ZrIrCo4 (F-43m), neutral Co-on-Ir antisite, 24-atom cell, from the pure elements by r2SCAN -> formation enthalpy 0.97 eV
PrMnGe (#129), (100) facet, 4.0 Å slab by PBEsol -> surface energy 1.48 J/m2
WFe2Al (P4/mmm), (110) surface, 16.1 Å film by MS-B86bl -> WF 4.68 eV
Cs2PuO2Cl4 (C2/m), N substituting for O, 12.5% N by PBEsol -> length of lattice vector a 12.24 Å, lattice parameter b 7.379 Å, cell parameter along the c axis 5.980 Å, average distance from the dopant site to its nearest neighbor 1.711 Å, per-atom volume change ΔV/V0 -0.133 %
Sc2HfZn6 (#191), (10-10) facet, 6.4 Å slab by HISS -> N(E) within ~0.2 eV of EF 0.665 states/eV per atom
LiTl2GaF6 (#164), neutral Ga-on-Tl antisite defect, vs. pure elements, 30 atoms/cell by MACE-MPA-0 (machine-learned potential) -> formation enthalpy 0.52 eV
Ba2Pt4NiGe3 (P-4m2), neutral Ge vacancy (4-fold site), 30-atom cell by r2SCAN+SOC -> N(E) within ~0.4 eV of EF 0.659 states/eV per atom
ordered Ga0.2Al0.8N (#71) by LAK -> me* 0.54 m0
L10 AuCu (P4/mmm), Mn substituting for Cu, 1 in 16 by mBEEF (remark: doubtful: it includes the strain energy of another functional's geometry) -> substitution energy -0.49 eV
ordered Ba0.5Sr0.5Au2, thin film exposing the (100) face, film thickness ca. 7 Å, Miller–Bravais indices {11-20} in the underlying hexagonal lattice by HSE06 -> N(E) within ~0.2 eV of EF 0.233 states/eV per atom
CsCaMnCl6 (#5) by r2SCAN -> largest on-site spin moment 3.761 μ_B
Ta3WMo8 (P1), neutral Ta vacancy (site 2 of 3), 24-atom cell by r2SCAN -> max. displacement of host atoms 0.101 Å
UNI, 2D sheet by GAM (remark: doubtful) -> WF 4.33 eV
tetradymite-type Bi2Te2Se (R-3m), Re substituting for Bi, 1 in 14 by mBEEF -> total magnetization of the cell 2.001 μ_B, largest on-site spin moment 1.569 μ_B
ordered InSe0.75S0.25 (#6) by rVV10 -> cell volume per atom 29.8 Å³/atom
PdAuCuSn4 (P2/m) by HSE12s -> calculated energy gap 0.00 eV
Cs2PdS2 (#71), (010) facet, 11.0 Å slab by r2SCAN -> VBM depth below vacuum 3.82 eV
MgInSnBi (#99), (110) facet, 7.3 Å slab by PBEsol -> N(E) within ~0.2 eV of EF 0.566 states/eV per atom
Mg14MnBi (P-6m2), neutral Mn-on-Mg antisite (next to 12 Mg), 32-atom cell, from the pure elements by HSE06 (remark: doubtful: it includes the strain energy of another functional's geometry) -> formation enthalpy 0.20 eV
Zr2Zn3 (#43), (110) facet, 7.7 Å slab by HSE06 -> WF 3.24 eV
Tl2Se5 (#12) by BEEF-vdW -> orientationally averaged effective hole mass (harmonic average) 0.450 m0
CsLiCdO2 (#2), (010) facet, 22.5 Å slab by r2SCAN+D4 (remark: doubtful: it includes the strain energy of another functional's geometry) -> surface energy 0.65 J/m2
Mg2Pt6B (#123), neutral O at an interstitial site, supercell size: 36 atoms by r2SCAN -> N(E) within ~0.4 eV of EF 0.556 states/eV per atom
Cd2ZnSSe2 (#156), (11-20) facet, 10.3 Å slab by r2SCAN -> E_vac − E_CBM 4.10 eV